Compound, Symmetry, System, Theory, Remark, Result
non-crystalline As₂Se₃, -, "reaction Se-Se + H2 → Se-H + H-Se of one molecule with one Se-Se bond, at one 2.37 Å bond picked for a low transition state, with the attacked Se bonded to 1 Se and 1 As, and the leaving Se to 1 Se and 1 As at an angle of 86° to the bond", r2SCAN on r2SCAN+rVV10 geometries, "barely checked against measurements; a learned potential made the glass; other bonds change too; probably about 0.2 eV too low, to judge by coupled cluster on molecules", saddle-point energy (isolated molecule + pristine glass taken as zero) 1.42 eV; barrier height from the molecule's lowest-energy configuration adjacent to the bond 1.27 eV
a shorted capacitor of wurtzite Ga0.67Sc0.33N (0001) between Si-ended CoSi2(111) electrodes, -, "8 cation planes thick, ordered alloy with zigzag chains of the rarer cation, fluorite-type CoSi2 strained to fit the film, abrupt single-domain model", PBEsol with a finer k-mesh on r2SCAN+rVV10 geometries, the same calculation in r2SCAN+rVV10 missed its lab check; includes any change in the interface's bonding, Φ_n(P away from electrode) − Φ_n(P toward electrode) -0.57 eV
gas-phase ion-pair formation e⁻ + ScH(iPr)2 → ScH(iPr)⁺ + iPr⁻ + e⁻, -, -, PBE0-D3(BJ)//ωB97X-D3(BJ), not checked against measurements, 0 K thermochemical limit for the reaction 8.62 eV
"atomic F overlayer on θ-CuAl₂(101), Al/Cu-terminated", -, 1.41 nm² cell, rev-vdW-DF2, -, "work function Φ at 0.7 nm⁻² 4.80 eV; mean net charge per adsorbate from Bader analysis, coverage 0.7 per nm² -0.89 e"
otherwise H-covered Si(110), -, "band of the Si-H stretch of SiH bonded to three Si (2 modes per cell) at the reacting site after the step SiHCl3(g) → SiHCl2* + Cl* (at two bonded surface atoms (bare Ge and bare Ge)), 1.3 nm² cell", rev-vdW-DF2, not checked against measurements; the product may have lower forms, per-cell infrared absorption intensity for light polarized normal to the surface 6.8 km/mol
orthorhombic Pca2₁ ZrO₂, -, "(101) film at -2% biaxial strain, uniform polarization reversal with the polar and spacer layers swapping roles", GGA-PBEsol, not checked against measurements, "energy barrier for polarization reversal 41.3 meV per formula unit; spontaneous polarisation along c, taken as half the switched charge 59.1 μC cm⁻²"
"SiH₃N(CH₃)₂(ads) → SiH₂N(CH₃)₂(ads) + H(ads) on Mo₃Si(110) (Si termination, Mo precoverage 17.7 nm⁻²)", -, 1.35 nm² cell, harmonic transition-state theory on rev-vdW-DF2, "this method missed its lab check on clean surfaces' barriers; the saddle is mainly another motion than the bond's breaking; may be too fast, as any rise to the separated fragments isn't counted", "log10 γ at 300 °C, γ = reaction probability per gas-surface collision 0.0"
bixbyite In2O3, Ia-3, "B on O's site, charge +5, B relaxed off the site, like an interstitial beside a vacancy", HSE06, -, on-site spring constant k_min of boron in the most compliant direction 28.3 eV/Å²; intermediate principal value of the onsite force-constant tensor Φ_ii of the boron atom 31.7 eV/Å²; B self-force constant along the stiffest principal axis 35.5 eV/Å²